Computed values

According to r2SCAN + dilute-defect thermodynamics with r2SCAN vibrations, an Al vacancy in Al3Hf (I4/mmm) (Al3Ti-type (D0_22) structure, site symmetry -4m2, multiplicity 4) (remark: this method missed its lab check on diffusion in compounds) has a lg cd at thermal equilibrium, 400 °C, stoichiometric material, cd per lattice site of -19.3, a log₁₀ of the thermal-equilibrium defect concentration per lattice site at 400 °C for an 0.2 at.% Al excess of -22.6 and a log₁₀ of the thermal-equilibrium defect concentration per lattice site at 400 °C for an 0.2 at.% Hf excess of -18.0.

According to harmonic transition-state theory on optB88-vdW//rev-vdW-DF2, the reaction AlCpCl* → AlCl* + (Cp)* on Al-terminated RuAl(100) (remark: the same calculation in rev-vdW-DF2 missed its lab check on barriers; no saddle, and the path may rise further) has a log10 kf(200 °C) in s⁻¹ of 9.4, a log10 kf(300 °C) in s⁻¹ of 9.8, a log10 kf(400 °C) in s⁻¹ of 10.1 and a log10 of the reverse rate constant in s⁻¹ at 300 °C, per site at unit coverages of 9.3.